Within r²SCAN+rVV10, the interface between Ca(001) and C-terminated tungsten carbide-structured WC(0001) is found to have a work of separation of 3.49 J/m², a work of adhesion (at most twice the metal's surface energy) of 1.10 J/m², a contact angle of 0 degrees and a spacing of 1.67 Å.
Fm-3m Cu(111) on Pnma Zr3N4(100) was studied in r²SCAN+rVV10 (remark: this method failed a lab check: work of separation), where its work of separation equals 1.80 J/m².
Within r²SCAN+rVV10, a film of cubic BaZrO3(100) on tetragonal AgInTe2(001) is found to have a work of separation of 0.383 J/m², a shortest distance across of 2.17 Å and an interface dipole of -2.54 eV.
Within r²SCAN+rVV10, a film of hexagonal YSi2(11-20) on cubic Pt(110) is found to have a work of separation of 4.48 J/m², a shortest distance across of 2.29 Å and a contact potential of -1.62 eV.
Within r²SCAN+rVV10, a film of monoclinic ScAl3N4(010) [wurtzite (11-20)] on cubic Ge(110) is found to have a work of separation of 1.72 J/m², a shortest distance across of 1.91 Å and an interface dipole of -1.67 eV.
a film of cubic V(100) on monoclinic ZrSe3(001) was studied in r²SCAN+rVV10 (remark: this method failed a lab check: work of separation), where its work of separation equals 3.16 J/m².
a film of tetragonal AlGaAs2(112) [zincblende (110)] on hexagonal LaSeF(10-10) was studied in r²SCAN+rVV10, where its work of separation equals 0.655 J/m², its shortest distance across equals 1.73 Å and its interface dipole equals 1.19 eV.
a film of cubic LaH2(111) on cubic Cu(111), coincidence cell 4 was studied in r²SCAN+rVV10, where its work of separation equals 2.09 J/m², its shortest distance across equals 1.78 Å and its contact potential equals -2.06 eV.
Within r²SCAN+rVV10, the interface between Pd(001) and B-type pentoxide-structured Ta2O5(111) (remark: this method failed a lab check: a work of adhesion's change between two substrates) is found to have a work of separation of 1.14 J/m², a work of adhesion (at most twice the metal's surface energy) of 1.14 J/m² and a contact angle of 117 degrees.
a film of orthorhombic PbZrO3(001) on cubic ZnTe(100) was studied in r²SCAN+rVV10, where its work of separation equals 1.01 J/m², its shortest distance across equals 1.91 Å and its interface dipole equals -0.995 eV.
a film of cubic ScAl3(100) on cubic Rb2O(111), coincidence cell 2 was studied in r²SCAN+rVV10 (remark: this method failed a lab check: work of separation), where its work of separation equals 0.411 J/m².
Pmc21 AlInN2(010) [wurtzite (10-10)] on Fm-3m MgSe(100) was studied in r²SCAN+rVV10, where its work of separation equals 1.04 J/m², its shortest distance across equals 2.11 Å and its interface dipole equals -0.0718 eV.
a film of rhombohedral In6WO12(11-20) on tetragonal Cs2HgO2(101), coincidence cell 2 was studied in r²SCAN+rVV10, where its work of separation equals 1.22 J/m², its shortest distance across equals 2.10 Å and its interface dipole equals 2.65 eV.
Within r²SCAN+rVV10, a film of cubic RuSe2(100) on tetragonal MgSiAs2(001) is found to have a work of separation of 1.48 J/m², a shortest distance across of 2.35 Å and an interface dipole of -0.0348 eV.
the interface between Au(001) and rhombohedral perovskite-structured LaAlO3(11−20) was studied in r²SCAN+rVV10 (remark: this method failed a lab check: a work of adhesion's change between two substrates), where its work of separation equals 0.940 J/m², its work of adhesion (at most twice the metal's surface energy) equals 0.935 J/m² and its contact angle equals 109 degrees.
the interface between Ag(111) and scheelite-structured BaWO4(101) was studied in r²SCAN+rVV10 (remark: this method failed a lab check: a work of adhesion's change between two substrates), where its work of separation equals 0.430 J/m², its work of adhesion (at most twice the metal's surface energy) equals 0.430 J/m² and its contact angle equals 131 degrees.
Within r²SCAN+rVV10, P42/mnm TaO2(110) on Pnma Ca3SiO(110) (remark: this method failed a lab check: work of separation) is found to have a work of separation of 1.91 J/m².
Within r²SCAN+rVV10, a film of TiO2(101) [I4_1/amd] on orthorhombic FeP2(001), coincidence cell 2 is found to have a work of separation of 1.09 J/m², a shortest distance across of 1.66 Å and an interface dipole of 0.213 eV.
Pm-3m LaB6(111) on P6/mmm YCu5(0001) was studied in r²SCAN+rVV10, where its work of separation equals 2.59 J/m², its shortest distance across equals 2.17 Å and its contact potential equals -0.179 eV.
a film of hexagonal CuS(0001) on orthorhombic Si2N2O(010) was studied in r²SCAN+rVV10 (remark: this method failed a lab check: work of separation), where its work of separation equals 1.07 J/m².
a film of trigonal ZrTe2(0001) on orthorhombic Nb2B3(111), coincidence cell 2 was studied in r²SCAN+rVV10, where its work of separation equals 0.965 J/m², its shortest distance across equals 2.36 Å and its contact potential equals 0.651 eV.
the interface between TiN(001) and TiO2-terminated cubic perovskite-structured SrTiO3(001) was studied in r²SCAN+rVV10 (remark: this method failed a lab check: a work of adhesion's change between two substrates), where its work of separation equals 1.59 J/m², its work of adhesion (at most twice the metal's surface energy) equals 1.59 J/m² and its contact angle equals 96.1 degrees.
a film of tetragonal In(110) on cubic TiIr3(100) was studied in r²SCAN+rVV10, where its work of separation equals 3.39 J/m², its shortest distance across equals 2.70 Å and its contact potential equals -1.09 eV.
Within r²SCAN+rVV10, a film of monoclinic InGa3N4(010) [wurtzite (11-20)] on monoclinic AlGa3N4(010) [wurtzite (11-20)] is found to have a work of separation of 4.41 J/m², a shortest distance across of 1.85 Å and an interface dipole of -0.185 eV.
Pmmn Ag3Sn(100) on P63/mmc Ti2AlC(0001) was studied in r²SCAN+rVV10, where its work of separation equals 3.62 J/m², its shortest distance across equals 2.90 Å and its contact potential equals -0.281 eV.
Within r²SCAN+rVV10, P21/c BaO2H2(001) on R-3m Sb2Te3(0001) is found to have a work of separation of 0.268 J/m², a shortest distance across of 2.99 Å and an interface dipole of -0.653 eV.
a film of cubic RuAl(110) on cubic ErSb(100) was studied in r²SCAN+rVV10, where its work of separation equals 2.46 J/m², its shortest distance across equals 2.60 Å and its contact potential equals 0.700 eV.
a film of hexagonal Zr5Si3(0001) on hexagonal MnTe(0001) was studied in r²SCAN+rVV10 (remark: this method failed a lab check: work of separation), where its work of separation equals 1.95 J/m².
Within r²SCAN+rVV10, a film of trigonal SrGeTeO6(11-20) on cubic LiF(100) is found to have a work of separation of 0.683 J/m², a shortest distance across of 1.86 Å and an interface dipole of 1.26 eV.
Within r²SCAN+rVV10, a film of cubic NdSe(100) on cubic TiC(100) is found to have a work of separation of 1.30 J/m², a shortest distance across of 2.75 Å and a contact potential of -2.07 eV.
Within r²SCAN+rVV10, a film of cubic GaAs(110) on cubic TiNiSn(110) is found to have a work of separation of 2.59 J/m², a shortest distance across of 2.33 Å and an interface dipole of 0.0455 eV.
Within r²SCAN+rVV10, a film of tetragonal Sn(101) on cubic Ir2P(111) is found to have a work of separation of 2.64 J/m², a shortest distance across of 2.66 Å and a contact potential of -0.971 eV.